First-principles data

HSE06@PBE predicts that a 2D sheet of Sb2SeTe2 (uniaxial strain of +1% parallel to the shortest primitive vector) (remark: doubtful) has an electron affinity χ of 4.4 eV.

HSE06 hybrid DFT gives a 2D sheet of indium monoiodide (+1% in-plane uniaxial strain perpendicular to the shortest lattice vector, other dimensions fixed) an electron affinity χ of 2.5 eV.

PBE+D3(BJ) predicts that a 2D sheet of SnZn2Br6 has an electron affinity χ of 3.7 eV.

r2SCAN meta-GGA predicts that a 2D sheet of CrPCl (+3% in-plane uniaxial strain perpendicular to the shortest lattice vector) (remark: doubtful) has an electron affinity χ of 5.4 eV.

rev-vdW-DF2 predicts that a sheet of PTeBiSe2 (remark: doubtful) has an electron affinity χ of 4.8 eV.

HSE06@PBE gives a 2D sheet of molybdic anhydride an electron affinity χ of 6.4 eV.

HSE06 hybrid DFT predicts that a 2D sheet of Mg2CaI6 has an electron affinity χ of 2.4 eV.

DFT (PBE) gives a 2D sheet of ordered InSe0.5S0.5 (+2% equibiaxial in-plane strain) (remark: doubtful) an electron affinity χ of 4.9 eV.

PBE0@PBE gives a 2D sheet of indium(II) selenide (+1% equibiaxial in-plane strain) an electron affinity χ of 4.2 eV.

DFT (PBE) gives a sheet of Bi2Se2Te (-1% biaxial strain in its plane) an electron affinity χ of 4.7 eV.

DFT-LDA predicts that a 2D sheet of ordered Sn0.5Ge0.5Se0.5Te0.5 (remark: doubtful) has an electron affinity χ of 3.5 eV.

r2SCAN meta-GGA gives a sheet of SnPtSe4 (+2.4% uniaxial strain in its plane, at right angles to a shortest lattice vector) an electron affinity χ of 4.7 eV.